Simulation summary

Cd$_{3}$HgSe$_{2}$STe in Cm, no. 8
functional: SOGGA11
directional harmonic mean hole mass ⟨1/m$_{h}$*⟩⁻¹: 0.347 m_0
frequency of the highest optical mode at Γ in the computed cell: 223.0 1/cm
formation energy referenced to the Cm phases of Cd$_{3}$HgSe$_{3}$Te and Cd$_{3}$HgS$_{3}$Te: 0.649 meV/atom

TiZrSn2P2 in P4mm
functional: PBEsol+DMFT
maximum long-time d-shell magnetic moment in the paramagnetic phase: 0.104 μB
maximum equal-time d-shell moment: 1.600 μB
quasiparticle mass enhancement: 1.059

MgHfAg$_{4}$ in Cmmm, no. 65, under 3 GPa
functional: DFT-r2SCAN
theoretical band-gap energy: 0.00 eV

TiTaNi$_{2}$Al$_{4}$ in Pmm2, no. 25, -3% uniaxial deformation along [001]
functional: HSE03+SOC
theoretical band-gap energy: 0.00 eV

SrMgBr$_{2}$ in R-3m, no. 166
functional: r²SCAN+D3(BJ)
effective mass of electrons: 0.28 m_0

YB$_{6}$ in Pm-3m, no. 221
functional: DFT-PBEsol
theoretical band-gap energy: 0.00 eV

ordered Mg$_{0.6}$Cd$_{0.4}$O in I4/mmm, no. 139
functional: DFT (LDA)
remark: doubtful: it includes the strain energy of another functional's geometry
formation enthalpy: -2.45 eV/atom

Pt$_{2}$NiGa in P4/mmm, no. 123, +6.75% [001]/[100] shear strain
functional: PBEsol+SOC
density of states N(E) averaged over approximately E$_{F}$ ± 0.2 eV: 0.870 states/eV per atom
maximum local spin moment: 0.019 μB

LaHf$_{2}$Hg$_{3}$In$_{6}$ in C2/m, no. 12
functional: DFT-PBEsol
lowest zone-center optical phonon frequency (negative if imaginary): 43.63 1/cm

LiOsF6 in P312
functional: BLYP
maximum local spin moment: 1.346 μB

KSrSb in F-43m, no. 216
functional: RPA@r²SCAN
formation enthalpy: -0.87 eV/atom

Hf$_{2}$TiVN in P4/mmm, no. 123, keeping the Hf$_{2}$TiTaN lattice
functional: rev-vdW-DF2
total magnetic moment per atom: 0.00 μ_B/atom

Ba2TiTaO6 in Fm-3m
functional: WC
density of states N(E) averaged over approximately E$_{F}$ ± 0.2 eV: 0.226 states/eV per atom

AlLaPt in P4/nmm, no. 129
functional: DFT-HSE06
theoretical band-gap energy: 0.00 eV

SrGdO4 in Cm, on the lattice of SrLaO4
functional: DFT-HSE06
remark: doubtful: the cells may be in different spin or electronic states, so their differences needn't come from the stated change
theoretical band-gap energy: 2.15 eV

Cd$_{3}$Hg$_{2}$Zn$_{2}$S$_{7}$ in R3m, no. 160
functional: HISS
theoretical smallest direct gap: 1.844 eV

InAu$_{2}$AsS$_{4}$ in P1, no. 1, under 2 GPa
functional: DFT-PBEsol
theoretical smallest direct gap: 0.922 eV

CaMg$_{3}$Se$_{4}$ in Cm, no. 8, under uniaxial strain of -3.6% in the [010] direction, other dimensions fixed
functional: DFT-r2SCAN
remark: without LO-TO splitting
ω$_{max}$(Γ): 318 1/cm

Sr$_{2}$Li$_{2}$CoO$_{2}$S$_{2}$ in I4/mmm, no. 139, +0.75% uniaxial deformation along [001]
functional: DFT-PBEsol
average transverse strain: -0.147 %

LaAu2Sn2 in I4/mmm
functional: DFT-r2SCAN
lowest zone-center optical phonon frequency (negative if imaginary): -41.71 1/cm

NiPt$_{3}$Al$_{8}$ in Pm-3m, no. 221
functional: DFT-HSE06
B$_{0}$: 134 GPa

Ca4S3Se in Pm-3m
functional: DFT-PBEsol
theoretical band-gap energy: 2.08 eV

K$_{4}$Pd$_{2}$S$_{5}$O in Cm, no. 8
functional: DFT-HSE06
avg. distance from O to its 2 NNs: 2.167 Å
avg. distance from S to its 2 NNs: 2.425 Å

ordered Sc$_{2}$In$_{0.5}$Al$_{0.5}$ in P-6m2, no. 187
functional: DFT-PBEsol
elastic stiffness c33: 140.6 GPa
elastic stiffness c44: 47.11 GPa
Poisson's ratio (Voigt–Reuss–Hill average): 0.247
longitudinal wave speed c$_{L}$ in a polycrystal: 5.675 km/s
polycrystalline transverse sound velocity: 3.288 km/s
θ$_{D}$ from elastic constants: 390.7 K

ScPt$_{2}$Ni in P4/mmm, no. 123
functional: optPBE-vdW
formation enthalpy: -0.91 eV/atom

CdZn$_{3}$S$_{3}$Se in R3m, no. 160
functional: DFT-PBEsol
formation enthalpy: -0.72 eV/atom

Heusler TiCo$_{2}$Al
functional: BLYP
volume per atom: 12.8 A^3/atom

AlB$_{7}$N$_{8}$ in P3m1, no. 156, (0001)-plane biaxial strain: +0.5%
functional: DFT-PBEsol
volume per atom: 6.5 A^3/atom

B$_{2}$PN in P-4m2, no. 115
functional: DFT-PBEsol
lowest zone-center optical phonon frequency (negative if imaginary): 401.7 1/cm

GdSc$_{3}$In$_{2}$N$_{6}$ in P3m1, no. 156
functional: DFT-PBEsol
maximum local spin moment: 6.778 μB

Mg3CdTe4 in P-43m, -1.5% uniaxial strain along [111]
functional: DFT-HSE06
volume per atom: 33.9 A^3/atom

Cd5Se3Te2 in Imm2
functional: DFT-r2SCAN
formation enthalpy: -0.67 eV/atom